Simulation summary

Calculations on CaZrB$_4$ (P6/mmm, no. 191) with HSEsol+SOC yield a D(E) averaged from about 0.2 eV below to about 0.2 eV above E$_F$ of 0.204 states/eV per atom.